First-principles data

r2SCAN meta-GGA predicts that B6P in R-3m has a magnetization M of 0.00 μ_B/atom.

r2SCAN+U predicts that Ni14BiY16TlO56 in #12 has a magnetization M of 0.00 μ_B/atom.

r2SCAN meta-GGA gives CoNi2Si6 in Immm a magnetization M of 0.00 μ_B/atom.

r2SCAN meta-GGA gives Pt2GaSi (platinum gallium silicide) in #31 a magnetization M of 0.00 μ_B/atom.

PBE0 predicts that alpha-Al2O3 in R-3c has a magnetization M of 0.00 μ_B/atom.

r2SCAN meta-GGA predicts that CsCl-type AlNi has a magnetization M of 0.00 μ_B/atom.

DFT (PBEsol) predicts that Ni4Ga2Ge5 (nickel gallium germanide) in #166 has a magnetization M of 0.00 μ_B/atom.

r2SCAN+D4 gives GaAl2Se3 (gallium aluminum selenide) in #193 a magnetization M of 0.00 μ_B/atom.

r2SCAN meta-GGA gives LuY2AlO6 (lutetium yttrium aluminum oxide) in #14 a magnetization M of 0.00 μ_B/atom.

r2SCAN+U predicts that BeTa12Mo11O48 (beryllium tantalum molybdenum oxide) in #42 (remark: the magnetic order is undecided) has a magnetization M of 0.03 μ_B/atom.

r2SCAN meta-GGA predicts that Hf11N12 in R-3m has a magnetization M of 0.00 μ_B/atom.

HSE06 hybrid DFT predicts that NaSrBF4SO4 in #59 has a magnetization M of 0.00 μ_B/atom.